First-principles data

1. clean W(110), reaction C4H9S* + H2 → BuSH + H* at a full inhibitor layer of butanethiol (bound by BuSH → C4H9S* + ½ H2; 6.1 per nm²), 1.48 nm² cell: r2SCAN+rVV10 (remark: this method missed its lab check on layers' densities and losses) reaction energy to the adsorbed products, relative to the separated reactants 0.60 eV, overall reaction energy, separated reactants to separated products 2.12 eV, E_des of the gaseous product 1.52 eV
2. amorphous HfO2 film surface with an areal OH density of 6.7/nm², reaction [C2H2N3]* + HfCp(NMe2)3 → NMe2* + [C2H2N3]Hf(C5H5)(NMe2)2* (HfCp(NMe2)3 = (cyclopentadienyl)tris(dimethylamido)hafnium) at a full inhibitor layer of 1,2,4-triazole (bound by triazole + OH* → C2H2N3* + H2O; 4.2 per nm²), 1.19 nm² cell: ωB97M-V//r2SCAN+rVV10 (remark: not checked against measurements; an unconfirmed saddle; one patch of a glass that a learned potential made) apparent barrier (transition state vs. separated reactants) 0.81 eV, activation energy from the adsorbed state 1.95 eV
3. clean Ta(110), reaction Ru(tmm)(CO)3 → C7H5O3Ru* + H* (by C-H scission; Ru(tmm)(CO)3 = tricarbonyl(trimethylenemethane)ruthenium), 1.23 nm² cell: RPBE//r2SCAN+rVV10 (remark: not checked against measurements) reaction energy to the adsorbed products, relative to the separated reactants -5.08 eV
4. methylated amorphous SiO2 (a model of SiOCH), with 2.8 Si-CH3 and 1.4 OH per nm², reaction O-H* + Cu(dmap)2 → O-Cu(dmap)* + Hdmap (Cu(dmap)2 = bis(1-dimethylamino-2-propoxo)copper), 1.45 nm² cell, gas at 10 Pa: transition-state theory on HSE06-D3(BJ)//r2SCAN+rVV10 (remark: r2SCAN+rVV10 missed its lab check on sticking probabilities; one patch of a glass that a learned potential made; the slab may have a lower form) log10 of the net turnover frequency in s⁻¹ at 150 °C, neglecting competing reactions 3.7, log10 of the net turnover frequency in s⁻¹ at 250 °C, neglecting competing reactions 4.1, log10 of the net turnover frequency in s⁻¹ at 350 °C, neglecting competing reactions 4.1, log10 of the net turnover frequency in s⁻¹ at 450 °C, neglecting competing reactions 3.8
5. clean Cu(111), reaction Si2Cl6 → Si(SiCl3)Cl2* + Cl* at a full inhibitor layer of aniline (bound by aniline → C6H6N* + ½ H2; 5.4 per nm²), 1.48 nm² cell: r2SCAN+rVV10 (remark: not checked against measurements; a surface atom is drawn up, over an unknown barrier; from a constrained structure, not a true saddle; its electronic state is in doubt) apparent barrier (transition state vs. separated reactants) 2.75 eV, activation energy from the adsorbed state 3.09 eV, TS energy on the inhibited surface relative to that on the uninhibited surface, each at its best site 2.76 eV
6. clean Pt(111), reaction Ru(EtCp)(dmpd) → C14H19Ru* + H* (by C-H scission; Ru(EtCp)(dmpd) = (2,4-dimethylpentadienyl)(ethylcyclopentadienyl)ruthenium), 1.07 nm² cell, gas at 10 Pa: transition-state theory on r2SCAN+rVV10 (remark: this method missed its lab check on sticking probabilities; a higher saddle may lie on the way; crowded by its periodic images; its electronic state is in doubt) log10(k_rev/s⁻¹) at 250 °C 5.8, log10 of the reaction probability at 250 °C 0.0
7. bare TiN(100), reaction [C6H6O3P]* + Ru(tmm)(CO)3 → [C6H6O3P]Ru(tmm)(CO)2* + CO (Ru(tmm)(CO)3 = tricarbonyl(trimethylenemethane)ruthenium) at a full inhibitor layer of phenylphosphonic acid (bound by PhPO3H2 → PC6H6O3* + ½ H2; 4.5 per nm²), less one molecule per cell,, 1.78 nm² cell: r2SCAN+rVV10 (remark: not checked against measurements) reaction energy to the adsorbed products, relative to the separated reactants 2.10 eV, overall reaction energy, separated reactants to separated products 2.12 eV
8. (0001) facet of hexagonal La2O3 bearing 10.0 hydroxyl (OH) groups per square nanometer, MoCl5 adsorbed on a full inhibitor layer of aniline (bound by aniline + OH* → C6H6N* + H2O; 3.3 per nm²), less one molecule per cell,, 1.20 nm² cell: rev-vdW-DF2//r2SCAN+rVV10 (remark: not checked against measurements; the adsorbed precursor is ionized, so this holds only at about one per cell; the slab has a lower form; the surface has many forms, and lower ones may exist) adsorption energy for molecular (undissociated) adsorption, negative if favorable -1.06 eV
9. H-terminated Si(100)-(2×1), one H per surface dimer atom, reaction Mo(NtBu)2(NMe2)2 → MoC12H30N4(H)* (in which the surface's Si-H bond parts, with what it took from the surface in brackets; Mo(NtBu)2(NMe2)2 = bis(tert-butylimido)bis(dimethylamido)molybdenum), 2.36 nm² cell, gas at 10 Pa: transition-state theory on optB88-vdW//r2SCAN+rVV10 (remark: r2SCAN+rVV10 missed its lab check on sticking probabilities; from a constrained structure, not a true saddle; other bonds change too; the product can fall back, so it assumes a further step that takes 1 s; with estimated vibrations) log10 of the net turnover frequency in s⁻¹ at 150 °C, neglecting competing reactions -8.6, log10 of the net turnover frequency in s⁻¹ at 250 °C, neglecting competing reactions -9.9, log10 of the net turnover frequency in s⁻¹ at 350 °C, neglecting competing reactions -10.8, log10 of the net turnover frequency in s⁻¹ at 450 °C, neglecting competing reactions -11.4
10. amorphous Al2O3 film surface with an areal OH density of 7.2/nm², reaction Ru(cymene)(chd) → Ru(cymene)* + chd (Ru(cymene)(chd) = (1,3-cyclohexadiene)(p-cymene)ruthenium), 1.11 nm² cell, gas at 10 Pa: transition-state theory on optB88-vdW//r2SCAN+rVV10 (remark: r2SCAN+rVV10 missed its lab check on sticking probabilities; a lower path may exist; crowded by its periodic images; includes a surface proton's move; one patch of a glass that a learned potential made; the products lie above the transition state; the saddle may be that of another motion; the slab has a lower form) log10 of the surface reaction rate constant relative to the adsorbed state, k in s⁻¹, T = 250 °C -0.6
11. bare (001) face of TiSi2 in the C54 structure (Strukturbericht notation), H2O adsorbed on a full inhibitor layer of ethanol (bound by EtOH → C2H5O* + H*; 5.1 per nm²), 1.57 nm² cell: transition-state theory on rev-vdW-DF2//r2SCAN+rVV10 (remark: r2SCAN+rVV10 missed its lab check on layers' densities and losses; the reference surface relaxed to a lower form; the slab has a lower form) molecular desorption activation energy from the local Arrhenius slope at 250 °C 0.28 eV, log10 of the rate coefficient for molecular desorption in s⁻¹ at 150 °C 12.3, log10 of the rate coefficient for molecular desorption in s⁻¹ at 250 °C 13.0
12. clean Ru(0001), reaction Ru(acac)3 → Ru(acac)2* + acac* (Ru(acac)3 = tris(acetylacetonato)ruthenium) at a full inhibitor layer of (dimethylamino)trimethylsilane (bound by SiMe3(NMe2) → SiC5H14N* + ½ H2; 1.9 per nm²), less one molecule per cell,, 1.57 nm² cell: rev-vdW-DF2//r2SCAN+rVV10 (remark: not checked against measurements) apparent barrier (transition state vs. separated reactants) -0.29 eV, activation energy from the adsorbed state 0.45 eV, TS energy on the inhibited surface relative to that on the uninhibited surface, each at its best site 2.83 eV, reaction energy to the adsorbed products, relative to the separated reactants -1.66 eV